Simulation summary

Task: estimate the r2SCAN+rVV10 result for CsPbAs (Pmn2₁, orthorhombic).
Answer: density ρ 6.15 g/cm3, energy above the lowest-energy combination of other phases 71 meV per atom and cohesion energy 2.74 eV atom⁻¹

Q: What does GGA-PBE give for Cs3VO4 (Pmmn)?
A: The density ρ is 4.37 g/cm3, the energy above the lowest-energy combination of other phases is -114 meV per atom and the cohesion energy is 4.65 eV atom⁻¹.

Task: estimate the GGA-PBE result for Zr₃Cu₄Si₄ (Immm, orthorhombic).
Answer: density ρ 6.40 g/cm3, energy above the lowest-energy combination of other phases -12 meV per atom, cohesion energy 5.22 eV atom⁻¹ and electronic DOS g(E_F) 0.49 per eV per atom

Q: What does r2SCAN+rVV10 give for Rb2CuAsSe4 (Fddd)?
A: The density ρ is 4.42 g/cm3 and the cohesion energy is 3.14 eV atom⁻¹.